{"compound": "the aqueous cleavage of the Si-O bond of Si(OH)F2-OSiH3 (a cluster model of SiO2) by OH⁻", "system": "3 further explicit waters, etchant at 1 mol/L, associative path", "method": "ωB97M-V/C-PCM//B3LYP-D4", "remark": "this method missed its lab check", "Δ‡G at 25 °C (greatest increase from the reactants or any preceding local minimum) [kJ mol⁻¹]": 56.4, "log10 of the reaction rate per bond in 1/s from the Eyring equation at 25 °C with 1 M etchant": 2.9}